First-principles data

BeMg₃Se₄ (space group R3m); GGA-PBEsol; hole eff. mass (directional harmonic avg.) 0.478 mₑ
TlHF₂ (space group R3̄m), uniaxial strain ε = -1% along [0001]; r²SCAN; lowest Γ-point phonon frequency excluding acoustic modes (imaginary reported as negative) 56.83 1/cm; one-third of the trace of the high-frequency dielectric tensor 2.374; n∞ (orientational average) 1.541; birefringence (ne − no) -0.020
Ca4N2HI (space group R-3m); r²SCAN; V/N 19.3 Å3/atom
Cu2CdSnS2Te2 (space group Fmm2), at 2 GPa; MACE-MPA-0 (machine-learned potential); V/N 25.2 Å3/atom
AgCd₂BO₄ (space group I4̄2m), lattice parameters set to AgZn₂BO₄ values; HSE12; calculated E_gap 2.30 eV
NbNi₂Si₂ (space group I4/mmm); AM05; formation energy -0.69 eV/atom
NbW2Au3 (space group P4/mmm); PET-OMat-S (machine-learned potential); lowest Γ-point phonon frequency excluding acoustic modes (imaginary reported as negative) 57.09 1/cm
BaScPt₂Zn (space group I4̄m2); HISS; V/N 22.5 Å3/atom
Ti₂Rh (space group I4/mmm), (100) plane strained biaxially by +1%; DFT-LDA; near-Fermi-level density of states (DOS, window half-width ≈ 0.2 eV) 0.525 states/eV per atom; avg. Fermi velocity vF 3.822 10⁵ m/s
CuPSe (space group Pnma); r²SCAN; unit cell dimension a 11.51 angstrom; length of lattice vector b 3.728 angstrom; lattice constant c 5.408 angstrom; crystal density 4.965 g/cm^3; average nearest-neighbour interatomic distance 2.226 angstrom
ordered Cd₀.₂₅Hg₀.₂₅Zn₀.₅Se (space group P3m1), [112̄0]–[11̄00] shear strain: +2.25%; HSE; calculated direct gap Eg,dir 1.019 eV; E_strain 0.789 meV/atom; shear component of the stress tensor 0.428 GPa
Rb2MgI3Cl (space group Immm); GGA-PBEsol; formation energy -1.61 eV/atom